{"formula": "a-In-Ga-O (cation ratio In:Ga = 1:5)", "case": "O atom (neighbours Ga at 1.87 Å (which has 5 O), Ga at 1.88 Å (4 O), Ga at 1.96 Å (4 O); 2.87 Å from the defect) at an O vacancy (charge +2; the missing O was bonded to 2 In and 2 Ga; nearest metals Ga at 2.0 Å, In at 2.4 Å, In at 3.0 Å, Ga at 3.1 Å and In at 3.3 Å)", "xc": "DFT (r2SCAN)", "remark": "such values missed their lab check; a learned potential made the glass; includes a lasting rearrangement of the glass", "¹⁷O NMR quadrupolar coupling parameter C_Q [MHz]": 5.79, "electric-field-gradient (EFG) asymmetry η": 0.64}
{"formula": "clean TiN(100) vs. amorphous Si₃N₄ (4.3 NH₂/nm², 4.3 NH/nm²)", "case": "initial uptake of RuO4 after the inhibitor trimethoxy(phenyl)silane (100 Pa; a layer with a one-molecule gap in each cell wherever it stays), precursor at 10 Pa", "xc": "transition-state theory on r2SCAN+rVV10 (no better than guessing on published processes)", "remark": "this method missed its lab check on sticking probabilities; first steps on ideal surfaces, not a film's selectivity; one patch of a glass that a learned potential made; the limits are for a further step that takes 1 s or no time; the slab has a lower form; this approach missed its lab check on selectivity; uptake on TiN(100) may be too high", "lower limit of log10(uptake rate on TiN(100) / uptake rate on Si₃N₄) at 150 °C": 7.5, "lower limit of log10(uptake rate on TiN(100) / uptake rate on Si₃N₄) at 250 °C": 6.9, "lower limit of log10(uptake rate on TiN(100) / uptake rate on Si₃N₄) at 350 °C": 6.4, "log10 of the TiN(100)/Si₃N₄ uptake rate ratio, upper limit, at 150 °C": 10.4, "log10 of the TiN(100)/Si₃N₄ uptake rate ratio, upper limit, at 250 °C": 9.2, "log10 of the TiN(100)/Si₃N₄ uptake rate ratio, upper limit, at 350 °C": 8.4}
{"formula": "perovskite compound CaHfO₃", "case": "(001) film at -1% biaxial strain, space group P21/m, pseudocubic axes a ≤ b, single domain at 0 K and fixed strain", "xc": "DFT-LDA", "remark": "not checked against measurements", "mean static relative permittivity": 27.0, "out-of-plane static dielectric constant": 25.6, "a-axis static dielectric constant": 21.0, "static dielectric tensor component εbb": 34.5, "static relative permittivity along the c axis": 25.6}
{"formula": "Ti_4 cluster on 1L-WS₂", "case": "unreacted with the surface", "xc": "rev-vdW-DF2", "remark": "the same calculation in r2SCAN+rVV10 missed its lab check", "energy of the heaped or upright form less the flat-lying form [eV]": -0.06}